Calculated properties

Compound	Case	Functional	Remark	Leaving-group distance d(Ta–O_lg) at the attacked Ta [Å]	d(Ta–N) between the attacked atom and the N from the molecule [Å]	Distance between the N of the molecule and the transferred H [Å]	Interatomic distance between the departing O and the migrating H [Å]
amorphous Ta2O5	reaction Ta-O + NH3 → Ta-NH2 + H-O of one molecule with one Ta-O bond, at one 2.04 Å bond picked for a low transition state, with the attacked Ta bonded to 6 O, and the leaving O to 2 Ta at an angle of 110° to the bond, with the molecule beside it, before it reacts	r2SCAN+rVV10	a learned potential made the glass; other bonds change too	2.04	4.24	1.03	3.04